Task: estimate the PBEsol at r²SCAN's lattice result for the N–vacancy complex (N_O–V_In) in InGaZnO4 [P2/m, monoclinic] (Ga and Zn arranged in rows, defect of C1 symmetry in the +2 charge state).
Answer: mean distance from N to 2 O neighbours (for the defect's N) 1.269 Å

Task: estimate the PBEsol on HSE06 geometries result for interstitial Sc in diamond cubic Si [Fd-3m, cubic] (charge 0, spin 3/2, about Td symmetry, nucleus: Sc with 10 Si at 2.50 to 2.79 Å, part of the defect and with the most spin) (remark: transition-metal guests' couplings missed their lab check; the ground state is unsure; sensitive to the k-mesh; the orbital term is left out, and may be large).
Answer: isotropic ⁴⁵Sc hyperfine coupling a -8.22 MHz and axial ⁴⁵Sc hyperfine coupling b (A∥ = a + 2b) 0.00 MHz

Q: What does rev-vdW-DF2 give for MoH2Cp2 adsorbed on Mo(111) (remark: this method missed its lab check on binding energies; some starts fell apart, so it may be short-lived)?
A: The harmonic free energy of adsorption at 10 Pa (200 °C) is -2.45 eV, the harmonic free energy of adsorption at 10 Pa (300 °C) is -2.17 eV and the harmonic free energy of adsorption at 10 Pa (400 °C) is -1.88 eV.

Q: What does HSE06-D3(BJ)//r²SCAN+rVV10 give for the ligand transfer O* + NbCl5 → O-NbCl4* + Cl*, which hands Cl to a top Zr atom (originally bonded to 6 O) on clean (-111)-oriented slab of monoclinic ZrO2 (surface area of 1.33 nm² per cell) (remark: not checked against measurements; the ligand ends on another atom)?
A: The reaction energy (from the separated reactants to the product, at the best site found) is -4.30 eV.

Q: What does a collision-limit estimate on PBE0-D3(BJ) with Lindemann falloff give for the gas-phase reaction BH2I → BHI + H (remark: not checked against measurements)?
A: The log10 of an upper bound on the rate constant in s⁻¹ (300 °C, in 100 Pa of N2) is -25.9.

Q: What does PBE0-D3(BJ)/SMD//B3LYP-D4 give for the aqueous-phase F⁻ attack that cleaves the Si–N bond of the SiN_x model cluster Si(NH2)(OH)2-NH2 (3 added explicit waters, c(etchant) = 1 mol/L, along the associative path) (remark: this method missed its lab check; the change with temperature is unreliable; ωB97M-V's Si-N barriers are far below those from measured etch rates)?
A: The log10 of the Eyring rate per bond in s⁻¹ (80 °C, 1 mol/L of etchant) is 2.4.

Task: estimate the PBEsol on r²SCAN geometries result for an Cu atom dissolved interstitially in amorphous Nb2O5 (E_F at midgap) (remark: not checked against measurements; a learned potential made the glass).
Answer: most stable charge state 2 e

Q: What does RPBE give for Cr_Fe at the 1/2⟨111⟩ edge dislocation in Fe [Im-3m, cubic] (1/2⟨111⟩(110) slip system, dislocation line along ⟨112⟩, one defect every 7.0 Å along the dislocation) (remark: functionals differ widely in iron)?
A: The Hirshfeld moment of Cr (in the bulk) is 1.92 μB.

Task: estimate the RPBE//rev-vdW-DF2 result for cyclo[CH(O)CH2CH2CHCHCH]* + O* → cyclo[CCHCH(O)CH2CH2CH]* + OH* on Ru(0001).
Answer: activation barrier from the separately adsorbed reactants 1.68 eV

Task: estimate the DD-PBE0 result for an O vacancy in amorphous In-Ga-Zn oxide (In:Ga:Zn = 1:2:1) (171-atom sample no. 8) (remark: a learned potential made the glass; not checked against measurements; corrected for the glass's own relaxation).
Answer: long-range migration barrier from the deepest site (charge +2) 1.37 eV

Task: estimate the ωB97X-D3(BJ) result for gaseous SiCl2(OMe2) (name: dichloro(dimethyl ether)silicon).
Answer: zero-point energy 2.348 eV

Task: estimate the ωB97M-V//r²SCAN+rVV10 result for the reaction O-H* + Ru(cymene)(chd) → O-Ru(cymene)(chd·H)* (Ru(cymene)(chd) = (1,3-cyclohexadiene)(p-cymene)ruthenium) at a full inhibitor layer of (dimethylamino)trimethylsilane (bound by SiMe3(NMe2) + H* → SiC3H9* + C2H7N; 0.7 per nm²) on methylated amorphous SiO2 with 2.8 Si-CH3/nm² and 1.4 OH/nm² (model of SiOCH) (A = 1.45 nm² per cell) (remark: not checked against measurements; one patch of a glass that a learned potential made; the slab may have a lower form).
Answer: reaction energy (from the separated reactants to the adsorbed products) -0.61 eV

Task: estimate the transition-state theory on optB88-vdW//r²SCAN+rVV10 result for the reaction Ru(tmm)(CO)3 → Ru(tmm)(CO)2* + CO (Ru(tmm)(CO)3 = tricarbonyl(trimethylenemethane)ruthenium) at a full inhibitor layer of (dimethylamino)trimethylsilane (bound by SiMe3(NMe2) + H* → SiC3H9* + C2H7N; 2.7 per nm²), less one molecule per cell, on a-WO3 surface (4.1 OH nm⁻²) representing the native oxide of tungsten (1.46 nm² supercell, gas pressure 10 Pa) (remark: not checked against measurements; an unconfirmed saddle; one patch of a glass that a learned potential made; with estimated vibrations).
Answer: Arrhenius activation energy of the reaction from the adsorbed state (250 °C) 1.61 eV, log10 of the rate constant of the reaction from the adsorbed state in s⁻¹ (250 °C) -1.7, log10 of the reverse rate constant in s⁻¹ (250 °C) 10.4 and log10 of the reaction probability per collision (250 °C) -11.3

Q: What does transition-state theory on HSE06-D3(BJ)//r²SCAN+rVV10 with a ωB97M-V cluster correction give for the reaction Ge2H6(g) → GeH3* + GeH3* (dissociative adsorption) at the two atoms of one dimer (bare Si and bare Si) on H-covered silicon (001) surface with 2×1 periodicity, apart from the reaction site, containing one C atom in the nearest like top-layer site not bonded to the reaction site (A = 2.36 nm² per surface cell) (remark: r2SCAN+rVV10 missed its lab check on barriers; a lower path may exist)?
A: The log10 of the rate of crossing the barrier in s⁻¹ (from the gas at 1 Torr, per free site, 400 °C) is 0.0, the log10 of the rate of crossing the barrier in s⁻¹ (from the gas at 1 Torr, per free site, 600 °C) is 0.4, the log10 of the rate of crossing the barrier in s⁻¹ (from the gas at 1 Torr, per free site, 800 °C) is 0.8, the log10 of the rate of crossing the barrier in s⁻¹ (from the gas at 1 Torr, per free site, 1000 °C) is 1.0, the log10 of the rate constant of crossing the barrier in s⁻¹ (from the adsorbed state, 400 °C) is 7.3 and the log10 of the rate constant of crossing the barrier in s⁻¹ (from the adsorbed state, 600 °C) is 8.5.

Q: What does ωB97M-V//PBE0-D3(BJ) give for the gas-phase reaction Y(OEt)3 + NH3 → Y(NH2)(OEt)2 + EtOH (remark: not checked against measurements; the saddle lies below the separated products; the reactants first form a complex; the barrier from the reactants' complex may be much higher)?
A: The activation enthalpy at 298 K (one step, from separated reactants) is -26.9 kJ/mol, the Gibbs energy of activation at 298 K and 1 bar (one step, from separated reactants) is 25 kJ/mol, the Gibbs energy of activation at 500 K and 1 bar (one step, from separated reactants) is 60 kJ/mol and the Gibbs energy of activation at 700 K and 1 bar (one step, from separated reactants) is 96 kJ/mol.

Q: What does DD-r²SCAN give for a Bi atom occupying a Hf lattice site in monoclinic HfO2 (total magnetization (μB): 0 for q = +1, 1 for q = 0) (remark: one charge is never the lowest (negative U); the host also self-traps holes; such values missed their lab check)?
A: The vertical emission energy if radiative (hole capture at charge 0) is 1.46 eV and the vertical photoionization energy (hole release from charge +1) is 3.78 eV.